{"compound": "interstitial O in amorphous InGaZnO4 of low density (5.24 g/cm³)", "system": "at a site where it rests at charge 0 as a peroxide ion, with O bonded to Ga at 1.86 Å, In at 2.18 Å, and O bonded to Zn at 2.02 Å, In at 2.18 Å, Fermi level at the conduction band minimum, against ½O2", "method": "HSE06", "remark": "a learned potential made the glass; not checked against measurements, and a related check on crystals missed; one site in one model", "defect formation energy, q = 0 [eV]": 0.83, "defect formation energy, q = -2 [eV]": -0.94}